Computed values

harmonic transition-state theory on rev-vdW-DF2 run on the reaction CH2C(O)CHC* → CH2CCHC* + O* on Al-terminated Ni2Al3(10-11) (remark: this method missed its lab check on barriers) finished: log10 of the forward rate constant in s⁻¹ at 200 °C = 0.0, log10 of the forward rate constant in s⁻¹ at 300 °C = 2.4, log10 of the forward rate constant in s⁻¹ at 400 °C = 4.1, common logarithm of the rate constant of the back reaction in s⁻¹ per site, at 300 °C and unit coverages = -3.6
harmonic transition-state theory on optB88-vdW//rev-vdW-DF2 run on formation of SiBrI* and I* from adsorbed SiBrI2 on (010)-oriented ScSi with Sc/Si surface termination (Miller indices for c < a < b) (remark: the same calculation in rev-vdW-DF2 missed its lab check on barriers; further bonds break past the saddle) finished: log10 of the forward rate constant in s⁻¹ at 200 °C = 12.1, log10 of the forward rate constant in s⁻¹ at 300 °C = 12.2, log10 of the forward rate constant in s⁻¹ at 400 °C = 12.2, common logarithm of the rate constant of the back reaction in s⁻¹ per site, at 300 °C and unit coverages = 3.0